a free-standing (111) film of 5 cation layers cut from polar orthorhombic (Pca21) HfO2, polar axis c, with 1 × (O replaced by 2 Cl) on each face per 45 Å² cell
functional: r²SCAN+rVV10
remark: not checked against measurements; includes the effect of the field from its faces' net charge
excess stress per surface in the direction of the 7.11 Å cell edge (positive values tensile): 0.78 N/m
surface excess stress per side of the slab, at right angles to the 7.11 Å cell axis (negative if compressive): 2.25 N/m
unsigned excess shear stress τ per film face along the cell's 7.11 Å side: 0.08 N/m